Computed values

formula  symmetry  functional  result
SrAl12O19  P63mc  DFT (r2SCAN)  average volume of strontium atoms by Bader partitioning 15.5 Å^3; average volume of aluminum atoms by Bader partitioning 3.3 Å^3; average volume of oxygen atoms by Bader partitioning 12.7 Å^3
NaBaNdGe3O9  P212121  DFT (r2SCAN)  average volume of sodium atoms by Bader partitioning 8.9 Å^3; average volume of barium atoms by Bader partitioning 24.8 Å^3; average volume of neodymium atoms by Bader partitioning 16.9 Å^3; average volume of germanium atoms by Bader partitioning 8.0 Å^3; average volume of oxygen atoms by Bader partitioning 16.4 Å^3
intermetallic Sr2CaMg3Sn4  P-4m2  DFT (r2SCAN)  average volume of strontium atoms by Bader partitioning 23.2 Å^3; average volume of calcium atoms by Bader partitioning 15.4 Å^3; average volume of magnesium atoms by Bader partitioning 9.0 Å^3; average volume of tin atoms by Bader partitioning 51.9 Å^3
zirconium tantalum tin carbide Zr2Ta4Sn3C3  C2/c  DFT (r2SCAN)  average volume of zirconium atoms by Bader partitioning 13.4 Å^3; average volume of tantalum atoms by Bader partitioning 14.4 Å^3; average volume of tin atoms by Bader partitioning 24.7 Å^3; average volume of carbon atoms by Bader partitioning 12.3 Å^3
Zr5Au3  P4/mmm  DFT (r2SCAN)  average volume of zirconium atoms by Bader partitioning 17.3 Å^3; average volume of gold atoms by Bader partitioning 25.7 Å^3
KPdSn  C2/m  DFT (r2SCAN)  average volume of potassium atoms by Bader partitioning 25.6 Å^3; average volume of palladium atoms by Bader partitioning 24.8 Å^3; average volume of tin atoms by Bader partitioning 38.5 Å^3
Rb6Si2OS6  P21/c  r2SCAN+rVV10  average volume of rubidium atoms by Bader partitioning 28.4 Å^3; average volume of silicon atoms by Bader partitioning 4.9 Å^3; average volume of oxygen atoms by Bader partitioning 16.4 Å^3; average volume of sulfur atoms by Bader partitioning 37.7 Å^3
Ba2LaFe3O9  P-3m1  r2SCAN+U  average volume of barium atoms by Bader partitioning 19.9 Å^3; average volume of lanthanum atoms by Bader partitioning 17.7 Å^3; average volume of iron atoms by Bader partitioning 7.0 Å^3; average volume of oxygen atoms by Bader partitioning 11.7 Å^3
Ag10Ge4O13  P-1  DFT (r2SCAN)  average volume of silver atoms by Bader partitioning 18.5 Å^3; average volume of germanium atoms by Bader partitioning 7.8 Å^3; average volume of oxygen atoms by Bader partitioning 13.2 Å^3
WRuIr6  P4/mmm  DFT (r2SCAN)  average volume of tungsten atoms by Bader partitioning 11.9 Å^3; average volume of ruthenium atoms by Bader partitioning 12.7 Å^3; average volume of iridium atoms by Bader partitioning 14.9 Å^3
C10H12MoO2S4  P-1  r2SCAN+rVV10  average volume of molybdenum atoms by Bader partitioning 13.7 Å^3; average volume of hydrogen atoms by Bader partitioning 6.6 Å^3; average volume of carbon atoms by Bader partitioning 10.1 Å^3; average volume of oxygen atoms by Bader partitioning 20.0 Å^3; average volume of sulfur atoms by Bader partitioning 27.5 Å^3
intermetallic Sc4Co2Ni  R-3m  DFT (r2SCAN)  average volume of scandium atoms by Bader partitioning 12.2 Å^3; average volume of cobalt atoms by Bader partitioning 25.7 Å^3; average volume of nickel atoms by Bader partitioning 19.3 Å^3
copper iron bromide Cu2FeBr6  C2/c  r2SCAN+U+rVV10  average volume of copper atoms by Bader partitioning 14.2 Å^3; average volume of iron atoms by Bader partitioning 12.6 Å^3; average volume of bromine atoms by Bader partitioning 34.7 Å^3
KCuP2Se5  P21/c  r2SCAN+rVV10  average volume of potassium atoms by Bader partitioning 21.7 Å^3; average volume of copper atoms by Bader partitioning 14.9 Å^3; average volume of phosphorus atoms by Bader partitioning 15.3 Å^3; average volume of selenium atoms by Bader partitioning 32.3 Å^3
intermetallic Mg5MnAu6  Immm  DFT (r2SCAN)  average volume of magnesium atoms by Bader partitioning 5.7 Å^3; average volume of manganese atoms by Bader partitioning 11.8 Å^3; average volume of gold atoms by Bader partitioning 28.0 Å^3
WCaON2  Pmc21  DFT (r2SCAN)  average volume of calcium atoms by Bader partitioning 11.9 Å^3; average volume of tungsten atoms by Bader partitioning 10.5 Å^3; average volume of oxygen atoms by Bader partitioning 13.6 Å^3; average volume of nitrogen atoms by Bader partitioning 14.1 Å^3
C8H6ClNO4  P-1  r2SCAN+rVV10  average volume of carbon atoms by Bader partitioning 9.0 Å^3; average volume of hydrogen atoms by Bader partitioning 5.9 Å^3; average volume of oxygen atoms by Bader partitioning 15.8 Å^3; average volume of nitrogen atoms by Bader partitioning 6.9 Å^3; average volume of chlorine atoms by Bader partitioning 28.7 Å^3
BeLi2GeSe4  I-4  DFT (r2SCAN)  average volume of lithium atoms by Bader partitioning 3.8 Å^3; average volume of beryllium atoms by Bader partitioning 2.4 Å^3; average volume of germanium atoms by Bader partitioning 15.8 Å^3; average volume of selenium atoms by Bader partitioning 36.8 Å^3
thallium thorium fluoride TlThF5  P21/c  DFT (r2SCAN)  average volume of thallium atoms by Bader partitioning 29.4 Å^3; average volume of thorium atoms by Bader partitioning 16.0 Å^3; average volume of fluorine atoms by Bader partitioning 14.0 Å^3
rubidium cerium copper fluoride Rb2CeCuF8  P-1  r2SCAN+U  average volume of rubidium atoms by Bader partitioning 25.0 Å^3; average volume of cerium atoms by Bader partitioning 14.9 Å^3; average volume of copper atoms by Bader partitioning 10.7 Å^3; average volume of fluorine atoms by Bader partitioning 15.1 Å^3
C18H12Br2  P21/c  r2SCAN+rVV10  average volume of carbon atoms by Bader partitioning 10.4 Å^3; average volume of hydrogen atoms by Bader partitioning 6.7 Å^3; average volume of bromine atoms by Bader partitioning 35.5 Å^3
intermetallic Y3Mg3PdAg2  P-62m  DFT (r2SCAN)  average volume of yttrium atoms by Bader partitioning 18.3 Å^3; average volume of magnesium atoms by Bader partitioning 9.0 Å^3; average volume of palladium atoms by Bader partitioning 44.7 Å^3; average volume of silver atoms by Bader partitioning 40.0 Å^3
radium bismuth iridium oxide Ra2BiIrO6  Fm-3m  DFT (r2SCAN)  average volume of radium atoms by Bader partitioning 25.7 Å^3; average volume of bismuth atoms by Bader partitioning 15.9 Å^3; average volume of iridium atoms by Bader partitioning 11.3 Å^3; average volume of oxygen atoms by Bader partitioning 13.2 Å^3
Li2MgPt2O6  C2/m  DFT (r2SCAN)  average volume of lithium atoms by Bader partitioning 3.2 Å^3; average volume of magnesium atoms by Bader partitioning 4.6 Å^3; average volume of platinum atoms by Bader partitioning 12.6 Å^3; average volume of oxygen atoms by Bader partitioning 13.2 Å^3